{"compound": "Cu2InAlO4", "space_group": "C2/m", "system": "+1% biaxial strain in the (001) plane", "method": "hybrid DFT (HSE06)", "computed band-gap energy [eV]": 2.29}
{"compound": "ordered Ge0.5SiSn0.5C", "space_group": "Imm2", "method": "PET-OMAD-S (machine-learned potential)", "mean atomic volume [Å3/atom]": 14.9}